DFT results

crystal & space group & case & theory & remark & result \\
\hline
amorphous InGaZnO4 & - & In atom (bonded to 6 O; 3.52 Å from the defect) at interstitial H (charge -1; as H on metal; nearest metals Zn at 1.7 Å, Zn at 1.7 Å, Ga at 2.2 Å, In at 2.8 Å and In at 3.0 Å) & HSE06 on r²SCAN geometries & such values missed their lab check, which had only other elements; a learned potential made the glass; usually not the lowest form at this charge; the sign means little, as η is near 1 & ¹¹⁵In NMR quadrupolar coupling parameter C_Q 113 MHz \\
alpha-quartz silicon(IV) oxide & P3$_{2}$21 & vacancy–hydrogen complex (V$_{\mathrm{Si}}$–H$_{\mathrm{i}}$), charge -2, spin 1/2, about C1 symmetry, nucleus: H with 1 O at 1.07 Å, part of the defect, 2.52 Å from the atom with the most spin & r²SCAN on HSE06 geometries & - & isotropic component of the ¹H hyperfine tensor 0.29 MHz; axial component b of the ¹H hyperfine tensor (with A∥ = a + 2b) 4.51 MHz; spin density integrated over the atom's Voronoi cell 0.002 electrons \\
BCl* → B* + Cl* on Ru(0001) & - & - & rev-vdW-DF2 & this method missed its lab check & intrinsic activation energy of the surface step, from the adsorbed reactant 0.61 eV \\